DFT results

* TlSc2O3Cl3 (space group P-3m1): r2SCAN+rVV10 heat of formation -2.52 eV atom⁻¹
* monoclinic PbSn2Br2F4 (space group No. 12): vdW-DF-cx heat of formation -1.83 eV atom⁻¹
* tetragonal Cs2ZnSiTe4 (space group No. 121): r²SCAN heat of formation -0.76 eV atom⁻¹
* AgGdCuI5 (space group Cc): r²SCAN heat of formation -0.92 eV atom⁻¹
* hexagonal Ca2La3Pb3 (space group No. 193): r²SCAN heat of formation -0.77 eV atom⁻¹
* orthorhombic Na2CdS2 (space group No. 72): r2SCAN+rVV10 heat of formation -1.06 eV atom⁻¹
* tetragonal potassium monofluorocarbonate (KCO2F) (space group No. 110): r²SCAN heat of formation -1.93 eV atom⁻¹
* orthorhombic uranium rhodium germanide (URhGe) (space group No. 62): r²SCAN heat of formation -0.74 eV atom⁻¹
* hexagonal ZrBe2H (space group No. 187): PBE heat of formation -0.29 eV atom⁻¹
* orthorhombic CsBe3SeI5 (space group No. 20): r2SCAN+rVV10 heat of formation -0.92 eV atom⁻¹
* trigonal carborundum (SiC) (space group No. 164), spin-restricted: PBE heat of formation -0.03 eV atom⁻¹; vs measured: SiC (β, cubic, F-43m): formation enthalpy = -65.3 kJ/mol (298 K)
* WN2Cl4 (space group I4/m): r2SCAN+U+rVV10 heat of formation -0.62 eV atom⁻¹
* tetragonal triberyllium diphosphide (Be3P2) (space group No. 137): r2SCAN+rVV10 heat of formation -0.33 eV atom⁻¹
* Rb4Cu2Cd5S8 (space group P-42m): r²SCAN heat of formation -0.88 eV atom⁻¹
* BaCdH4 (space group Cc): r²SCAN heat of formation -0.30 eV atom⁻¹
* tetragonal CsTiF4 (space group No. 123): r²SCAN heat of formation -3.52 eV atom⁻¹
* hexagonal LaMgPd (space group No. 189): PBE heat of formation -0.66 eV atom⁻¹
* orthorhombic SrSiN2 (space group No. 33): r²SCAN heat of formation -1.32 eV atom⁻¹
* Bi2CdO2Se2 (space group P42/nmc): r2SCAN+rVV10 heat of formation -0.99 eV atom⁻¹
* trigonal Pt3GeBi5 (space group No. 157): r2SCAN+rVV10 heat of formation -0.22 eV atom⁻¹
* Na3CuFeO4 (space group C2221): r²SCAN heat of formation -1.41 eV atom⁻¹
* rhombohedral cadmium phosphorus triselenide (Cd2P2Se6) (space group No. 148): r2SCAN+D4 heat of formation -0.42 eV atom⁻¹
* triclinic Cs2CuO3 (space group No. 2): r2SCAN+rVV10 heat of formation -0.93 eV atom⁻¹
* hexagonal Cs2KZn3As3 (space group No. 187): r2SCAN+rVV10 heat of formation -0.58 eV atom⁻¹
* KRhI4 (space group P2/c): r2SCAN+rVV10 heat of formation -0.67 eV atom⁻¹
* orthorhombic LiV2F7 (space group No. 20): r2SCAN+rVV10 heat of formation -3.28 eV atom⁻¹
* rhombohedral Dy2SiTe (space group No. 166): r²SCAN heat of formation -1.29 eV atom⁻¹
* rhombohedral Pb7Mn2O11 (space group No. 146): r2SCAN+U heat of formation -1.22 eV atom⁻¹
* trigonal CdSi4P4Cl2 (space group No. 164): r2SCAN+rVV10 heat of formation -0.49 eV atom⁻¹
* BeB2O4 (space group I-42d): r²SCAN heat of formation -2.58 eV atom⁻¹
* triclinic Pt5C2O2Cl10 (space group No. 1): r2SCAN+D4 heat of formation -0.58 eV atom⁻¹
* orthorhombic CoMoO(PO4) (space group No. 58): r2SCAN+U heat of formation -2.06 eV atom⁻¹